DFT results

Task: estimate the transition-state theory on ωB97M-V//r²SCAN+rVV10 result for tetrakis(dimethylamido)hafnium adsorbed on a full inhibitor layer of isopropanol (bound by iPrOH + OH* → C3H7O* + H2O; 5.0 per nm²) on amorphous HfO2 with 6.7 OH per nm² (1.19 nm² cell) (remark: not checked against measurements; one patch of a glass that a learned potential made; with estimated vibrations).
Answer: common logarithm of k_des in s⁻¹ for the molecularly adsorbed species leaving intact at 150 °C 10.3, common logarithm of k_des in s⁻¹ for the molecularly adsorbed species leaving intact at 250 °C 12.0 and common logarithm of k_des in s⁻¹ for the molecularly adsorbed species leaving intact at 350 °C 13.1

Q: What does r²SCAN+rVV10 give for the reaction RuO4 → RuO3* + O* at a full inhibitor layer of octylphosphonic acid (bound by OctPO3H2 → PC8H18O3* + ½ H2; 5.0 per nm²) on bare (100) face of TiN (in-plane cell area 1.78 nm²) (remark: its electronic state is in doubt; other bonds change too)?
A: The Ru–O distance between the reacting atoms in the transition state is 2.44 Å and the O–Ti distance between the reacting atoms in the transition state is 1.87 Å.

Q: What does optB88-vdW//r²SCAN+rVV10 give for the reaction O-[C3H9Si]* + Ni(dmap)2 → O-Ni(dmap)* + [C3H9Si]dmap (Ni(dmap)2 = bis(1-dimethylamino-2-propoxo)nickel) at a full inhibitor layer of (dimethylamino)trimethylsilane (bound by SiMe3(NMe2) + H* → SiC3H9* + C2H7N; 0.7 per nm²) on methylated a-SiO₂ representing SiOCH, with surface densities of 2.8 nm⁻² for Si-CH₃ and 1.4 nm⁻² for OH (in-plane cell area 1.45 nm²) (remark: not checked against measurements; an unconfirmed saddle; one patch of a glass that a learned potential made; the slab may have a lower form)?
A: The ΔETS (vs. separated reactants) is 1.14 eV and the activation barrier relative to the adsorbed state is 2.34 eV.

Q: What does optB88-vdW//r²SCAN+rVV10 give for the reaction AlMe2(OiPr) → AlMe(OiPr)* + Me* (AlMe2(OiPr) = isopropoxodimethylaluminium) at a full inhibitor layer of butanethiol (bound by BuSH → C4H9S* + ½ H2; 6.1 per nm²), less one molecule per cell, on pristine W(110) (in-plane cell area 1.48 nm²) (remark: not checked against measurements; the inhibitors move aside, over an unknown barrier; the reference layer relaxed to a lower form)?
A: The adsorbed-product state energy with respect to the isolated reactants is -0.66 eV.